Simulation summary

a regular As-As bond with added O near the interface of Al2O3 on As-terminated In0.5Ga0.5As(001), 1.2 Å into the In0.5Ga0.5As from interface 1, the upper As-terminated (001) face of In0.5Ga0.5As against Al2O3 by TASK (remark: one site in one model; shallow levels aren't counted; the passivant doesn't stay bonded at the defect; the defect moves or rebonds away from this site) -> sole stable charge state within the In0.5Ga0.5As band gap -2 e